First-principles data

[optB86b-vdW on r2SCAN geometries] NiSi [Pnma], vacancy-mediated Ag diffusion, at a Ni lattice site with a paired Ni vacancy, cell axes ordered b < a < c, rich limits bounded by the pure elements or by spontaneously forming vacancies, no competing compounds included (remark: the same calculation in r2SCAN missed its lab check; an upper bound; diffusion in real samples may be far faster): activation energy of diffusion with equilibrium vacancies (Ni-rich) = 4.27 eV, activation energy of diffusion with equilibrium vacancies (Si-rich) = 3.29 eV
[optB88-vdW//rev-vdW-DF2] SiH2I2 adsorbed on Co/Si-terminated CoSi(100) (remark: the same calculation in rev-vdW-DF2 missed its lab check on binding energies; an adsorbate has partly split; some starts fell apart, so it may be short-lived): harmonic free energy of adsorption at 10 Pa (200 °C) = -1.10 eV, harmonic free energy of adsorption at 10 Pa (300 °C) = -0.83 eV, harmonic free energy of adsorption at 10 Pa (400 °C) = -0.57 eV
[r2SCAN+rVV10] clean TiN(100), surface Ti atom (bonded to 5 N, and to N of the adsorbate; 0.1 Å above the adsorbate-free surface's top heavy atom) beside intact adsorbed pyridine, areal coverage of 0.86 per square nanometer: shortest bond length Ti-N = 2.12 Å, longest bond length Ti-N = 2.21 Å, bond length Ti-N (to the adsorbate) = 2.07 Å
[rev-vdW-DF2] reaction Ti(C2H5)CpCl2* → TiCpCl2* + C2H5* on Al-terminated γ-TiAl(110) (remark: this method puts whole depositions too far uphill): reaction energy (each species adsorbed separately) = -0.60 eV
[r2SCAN] amorphous Ga-Zn-O with Ga:Zn = 5:1, O atom (of a hydroxyl; neighbours Zn at 1.95 Å (which has 5 O), Ga at 1.96 Å (5 O); H at 0.969 Å; 0.97 Å from the defect) at interstitial H (charge -1; as a hydroxyl; nearest metals Zn at 2.4 Å, Ga at 2.4 Å, Ga at 2.9 Å, Ga at 3.1 Å and Ga at 3.6 Å) (remark: such values missed their lab check; a learned potential made the glass; metals trap two of the electrons, and in HSE06 such forms are almost never as stable as charge +1; includes a lasting rearrangement of the glass): quadrupole coupling C_Q of ¹⁷O = 7.92 MHz, field-gradient asymmetry η = 0.75
[rev-vdW-DF2] alpha-phase Al2O3 with a clean exposed (0001) plane, ordered monolayer of the thiol C12H10S (R-SH → RS* + H*, R = biphenyl-4-yl, H* on a surface anion), 3.41 molecules/nm², 2 per cell (remark: this kind of calculation missed its lab check; such tilts were far too large): mean tilt of the tails from the surface normal = 49 degrees
[RPBE] O-vacancy defect near the interface of an amorphous HfO2 film on amorphous InGaZnO4, 0.5 Å into the amorphous InGaZnO4 from interface 2, total charge 0, reaction: the O vacancy + H2 → 2 H on its cations (remark: one path at one site in one model; the H2 is bound to the site; the start is hardly a minimum; the reactants have a lower arrangement; not checked against measurements): energy of the initial state relative to the neutral site alone and H2 in the gas = 1.68 eV
[HSE06 on r2SCAN geometries] amorphous In-Ga-Zn-O (In:Ga:Zn = 1:3:2), Zn atom (neighbours O at 1.97, 1.98, 2.07 and 2.07 Å; nearest metal Zn at 3.04 Å; 2.32 Å from the defect) at an O vacancy (charge +1; the missing O was bonded to 1 In, 1 Ga and 2 Zn; nearest metals Ga at 1.6 Å, Zn at 1.9 Å, Zn at 2.3 Å, In at 2.7 Å and Ga at 3.5 Å) (remark: a learned potential made the glass; this form is never the stable one in HSE06): net s spin on the atom (in its PAW sphere) = -0.001 electrons, net p spin on the atom (in its PAW sphere) = -0.001 electrons, net d spin on the atom (in its PAW sphere) = 0.002 electrons
[ωB97M-V//ωB97X-D3(BJ)] gaseous Hf(NEt2)2, name: bis(diethylamido)hafnium (remark: not checked against measurements): vertical ionization energy = 6.02 eV, adiabatic ionization energy (the cation is rearranged) = 5.21 eV
[optB88-vdW//r2SCAN+rVV10] a-SiO2 slab with 4.1 surface OH per nm², reaction O-[C5H13O2Si]* + MoO2Cl2 → O-MoOCl2(O[C5H13O2Si])* at a full inhibitor layer of trimethoxy(propyl)silane (bound by Si(nPr)(OMe)3 + H* → SiC5H13O2* + CH4O; 2.8 per nm²), less one molecule per cell,, 1.45 nm² supercell (remark: not checked against measurements; from a constrained structure, not a true saddle; one patch of a glass that a learned potential made; the slab has a lower form; the true top may be higher): transition-state energy (relative to the separated reactants) = 0.48 eV, activation barrier (from the adsorbed state) = 1.41 eV
[HISS] O vacancy in amorphous In–Ga–Zn–O with a cation ratio In:Ga:Zn of 1:4:1, E_F at the CBM, referenced to ½O2 (remark: a learned potential made the glass; not checked against measurements; some of its traps are shallow in r2SCAN, and may ionise in a larger cell): standard deviation over sites of the formation energy (charge 0) = 0.42 eV
[ωB97M-V//r2SCAN+rVV10] PH3 on Si0.5Ge0.5(100) with Si–OH and Ge–H on every dimer, arranged on alternate sides of the row, associative (non-dissociative) adsorption at 0.82 nm⁻² (remark: not checked against measurements; one random arrangement of the alloy): adsorption energy (negative if bound) = -0.32 eV